Calculated properties

When antipolar Pbca-Hf0.5Zr0.5O2 with 3.12% of the host cations replaced by barium and 6.25% by tantalum (0 GPa, Zr15Hf14Ta2BaO64 quasirandom supercell, single configuration) is calculated with r2SCAN+rVV10 (remark: not checked against measurements), the theoretical band gap (counting any defect levels) is 3.73 eV.

We ran binary-encounter-Bethe (BEB) theory on Hartree-Fock orbitals with an ωB97M-V threshold on gaseous Si2H6 (name: disilane) (remark: this method missed its lab check) and found that its peak total electron-impact ionization cross section is 8.89 Å².

We ran r2SCAN ΔSCF on r2SCAN+rVV10 geometries on a C atom (in C6H18N3Ti; bonded to 3 H and N; one of 6 alike) of the adsorbed product of the step Ti(NMe2)4 → Ti(NMe2)3* + NMe2* on Ir(111) (clean surface) (0.98 nm⁻² coverage) (remark: its lab check passed, but had no case like this; the product may have lower forms) and found that its core-level C 1s binding energy (from the Fermi level, calibrated to one measured line) is 285.29 eV.

We ran harmonic transition-state theory on rev-vdW-DF2 on the surface step Si3H8* + Br* → SiH3SiH2SiH2* + HBr* on the Si-terminated NbSi2(10-12) surface carrying 6.5 preadsorbed Br per nm² (slab cell with a surface area of 1.53 nm²) (remark: this method missed its lab check on clean surfaces' barriers; the surface itself rearranges; an adsorbed state may be short-lived; the layer rearranges into a higher form than its reference, and a lower one may exist; only an estimate, as no saddle converged) and found that its log10 of the forward rate constant in s⁻¹ (200 °C, per site at unit coverages) is -9.6, its log10 of the forward rate constant in s⁻¹ (300 °C, per site at unit coverages) is -5.9, its log10 of the forward rate constant in s⁻¹ (400 °C, per site at unit coverages) is -3.3 and its log10 of the backward rate constant in s⁻¹ (300 °C, per site at unit coverages) is -1.2.

When the recoil ejection of GeHSiCl3 from the surface of Si0.5Ge0.5(100)-(2×1):H surface (initially one H per dimer atom) with HCl added at a coverage of 3.3 nm⁻² (outward-normal kick to the whole GeHSiCl3 group, 1 Ge-Ge and 1 Ge-Si bonds to the surface, Ge 3.46 Å below the highest atom, 1.22 nm² cell, 0 K, one trajectory, 9.963 eV recoil) is calculated with r2SCAN molecular dynamics, the magnetic moment within the GeHSiCl3's atomic spheres (at 18.39 fs) is 0.00 μB, the magnetic moment within the GeHSiCl3's atomic spheres (at 35.99 fs) is 0.00 μB, the magnetic moment within the GeHSiCl3's atomic spheres (at 55.79 fs) is 0.00 μB, the magnetic moment within the GeHSiCl3's atomic spheres (at 90.99 fs) is 0.00 μB, the magnetic moment within the GeHSiCl3's atomic spheres (at 126.19 fs) is 0.14 μB and the magnetic moment within the GeHSiCl3's atomic spheres (at 137.19 fs) is 0.20 μB.

We ran harmonic transition-state theory on r2SCAN+rVV10//rev-vdW-DF2 on the reaction Zr(CH3)Cp2Cl* + H* → ZrCp2Cl* + CH4* on Al-terminated D023-ZrAl3(110) (remark: the same calculation in rev-vdW-DF2 missed its lab check on barriers; a lower minimum lies just before the saddle) and found that its log10 of the forward rate constant in s⁻¹ (200 °C, per site at unit coverages) is 4.1, its log10 of the forward rate constant in s⁻¹ (300 °C, per site at unit coverages) is 5.5 and its log10 of the forward rate constant in s⁻¹ (400 °C, per site at unit coverages) is 6.5.

When a Ga atom (neighbours O at 1.83, 1.85 and 1.86 Å; nearest metal Zn at 2.70 Å; 1.56 Å from the defect) with the most spin in its sphere at an O vacancy with one H 3.4 Å away (charge 0; as H on metal; the missing O was bonded to 1 Ga and 3 Zn; the metals nearest to the vacant site are Ga at 1.6 Å, Zn at 1.9 Å, Zn at 2.4 Å, Zn at 2.5 Å and Zn at 3.3 Å) in amorphous ternary oxide containing gallium and zinc in a mole ratio of 1 to 5 is calculated with r2SCAN (remark: not checked against measurements; a learned potential made the glass; the structure isn't a minimum in HSE06; this method's Ga and In couplings were 30 to 70% too small in two measured radicals; the isotropic part lacks core polarization; this form is never the stable one in HSE06), the isotropic ⁶⁹Ga hyperfine coupling is 1217 MHz, the principal ⁶⁹Ga hyperfine value (smallest in size) is 1145 MHz, the principal ⁶⁹Ga hyperfine value (middle in size) is 1149 MHz and the principal ⁶⁹Ga hyperfine value (largest in size) is 1358 MHz.

When the (V(Al)–N(i)) defect complex in Al3Ni (space group Pnma) (V_Al on the 8d site) is calculated with PBEsol (remark: not checked against measurements; a lower pair with a displaced host atom isn't counted; only metastable, as the same atoms are lower as a pair), the formation energy relative to that of N's most stable site (extreme Al-rich limit, where a native defect costs no energy) is 2.66 eV, the formation energy relative to that of N's most stable site (extreme Ni-rich limit, where a native defect costs no energy) is 1.31 eV and the formation energy relative to that of N's most stable site (chemical potentials midway between their two extremes) is 1.62 eV.

When the band of the O-H stretch of OH bonded to Si (one mode per cell) at the reacting site after the step O-H* + HfCl4 → O-HfCl3* + HCl on β-Si3N4(0001) with OH and NH coverages of 6.0 and 6.0 nm⁻² (1.5 nm² per periodic cell) is calculated with PBEsol (remark: such values missed their lab check in r2SCAN+rVV10; the product may have lower forms), the harmonic wavenumber is 3704 cm-1.

When S_N-doped cubic BN (F-43m) at 6.25% N-site occupancy (5.3×10^21 cm^-3) (periodically repeated neutral dopants, lattice constants fixed at the undoped r2SCAN values, no SOC) is calculated with r2SCAN (remark: not checked against measurements), the shift of the valence band edge on doping (aligned at the host's cores) is 0.051 eV, the spectral weight kept by the valence band edge is 95 %, the share of the valence band edge on S is 8.5 %, the shift of the conduction band edge on doping (aligned at the host's cores) is -0.418 eV, the spectral weight kept by the conduction band edge is 98 % and the share of the conduction band edge on S is 12 %.

We ran HSE06 on r2SCAN geometries on a Ga atom (bonded to 4 O; 2.39 Å from the defect) at an O vacancy with one H 3.7 Å away (charge -1; as H on metal; the missing O was bonded to 1 In and 2 Ga; the metals nearest to the vacant site are In at 1.5 Å, In at 2.0 Å, In at 2.4 Å, In at 3.3 Å and Ga at 3.3 Å) in amorphous ternary oxide containing indium and gallium in a mole ratio of 1 to 1 (remark: such values missed their lab check; a learned potential made the glass; it may ionize in a larger cell; metals trap two of the electrons, and in HSE06 such forms are almost never as stable as charge +1) and found that its quadrupole coupling C_Q of ⁷¹Ga is -11.9 MHz.

When an F atom (bonded to C; one of 3 alike) of intact adsorbed CF4 on clean (-111)-oriented monoclinic ZrO2 surface (0.75 nm⁻² coverage) is calculated with PBEsol ΔSCF on r2SCAN+rVV10 geometries (remark: not checked against measurements), the core-level F 1s binding-energy shift (relative to F bonded to C in gaseous CF4) is -0.33 eV.